zinc-blende GaN (F-43m), at 1.5 GPa
functional: PBE
remark: doubtful: it includes the strain energy of another functional's geometry
enthalpy relative to the P63/mmc phase: -403.4 meV atom⁻¹